Calculated properties

r2SCAN predicts that the Cu$_{3}$POSe$_{3}$(110) surface (Cm) (remark: may be polar) has a specific surface energy of 0.38 J m⁻².

r2SCAN+rVV10 gives Tl$_{3}$AsS$_{3}$ (R3m) an enthalpy of formation of -0.39 eV per atom.

r2SCAN gives Mn$_{4}$Ni$_{7}$Sn$_{6}$ (Im$\bar{3}$m) a magnetic moment of 1.08 Bohr magnetons per atom.

the study of doping limits (r2SCAN, against HSE06's band edges) gives K2TaNbO6 (R3) a CBM energy minus n-type Fermi-level pinning energy of 0.15 eV and a p-type Fermi-level pinning energy above the valence-band maximum of 1.28 eV.

RPBE predicts that the LiCu$_{6}$O$_{8}$(111) surface (Fm$\bar{3}$m) (slab: large) has an adsorption energy of atomic fluorine at the GGA-RPBE level of 0.83 eV.

r2SCAN predicts that calcium yttrium germanide (CaYGe3) (#11) has an enthalpy of formation of -0.68 eV per atom.

r2SCAN gives the hydrogen interstitial in Y$_{2}$ThNi$_{2}$ (C2/m) a binding energy E$_{b}$ of one inserted H atom of 0.75 eV, a relaxation volume Ω$_{rel}$ of an interstitial hydrogen atom of -0.3 Å³ and a Δμ$_{tot}$ of the cell upon incorporation of a single H atom of 0.00 Bohr magnetons.

r2SCAN predicts that 2H-CuAlO2 (P63/mmc) (temperature: 300, carriers: electrons, doping: 19) has an AMSET electron mobility along the second-best axis at room temperature of 66 cm2/V·s, a polar optical phonon (POP) fraction of intrinsic electron scattering at room temperature of 61 %, a 1/τ$_{POP}$ (electrons, pure crystal, 300 K) of 13.5 per ps, an AMSET-calculated mobility at room temperature for an electron concentration of 10¹⁹ cm⁻³ of 43 cm2/V·s, an electrical conductivity σ calculated with AMSET for 10¹⁹ cm⁻³ electron doping at room temperature of 68 S/cm and a maximum n-type power factor along the best axis at room temperature (AMSET) of 9.9 μW/(cm K²).

r2SCAN gives ScWB$_{2}$ (Cmcm) a volume of 11.9 Å3/atom.

r2SCAN gives the (0001) surface of Zr30In5CBi18 (R-3m) a specific surface energy of 1.10 J m⁻².

r2SCAN gives the Ta$_{2}$BC(111) surface (Cmcm) a specific surface energy of 2.27 J m⁻².

r2SCAN+rVV10 predicts that Hf$_{5}$Sn$_{7}$O$_{24}$ (Pmmm) has an enthalpy of formation of -2.72 eV per atom.

r2SCAN+rVV10 gives KLaCo$_{3}$Ge$_{3}$ (P4/nmm) (ISPIN = 1) a volume of 20.6 Å3/atom.

r2SCAN gives Li2Mg30Zn8O39 (P4/mmm) a shear modulus G of 114 GPa and a Young's modulus (Y) of 277 GPa.

r2SCAN predicts that CsRbSc$_{4}$Hf$_{6}$N$_{12}$ (P2/m) has a magnetic moment of 0.00 Bohr magnetons per atom.

r2SCAN gives Mg$_{2}$WMoN$_{4}$ (P$\bar{6}$m2) an enthalpy of formation of -1.07 eV per atom.